First-principles data

- reactant complex of the gas-phase oxidative addition NbCp(CO)3 + HCl → NbHCpCl(CO)3, singlet spin state: ωB97X-D3(BJ) entropy at 298 K and 1 bar relative to the separated reactants -130.7 J/(mol K), total Hirshfeld charge on the first reactant's atoms -0.20 e
- the product complex of the gas-phase silylation Rh(CH2CHCH2)3 + SiH4 → Rh(CH2CHCH2)2(SiH3) + CH3CHCH2, singlet: ωB97X-D3(BJ) entropy at 298 K and 1 bar relative to the separated reactants -148.9 J/(mol K), C-Si distance (additional bond between the two reactants) 2.77 Å, C-Si Mayer bond order (additional bond between the two reactants) 0.15, total Hirshfeld charge on the first reactant's atoms 0.14 e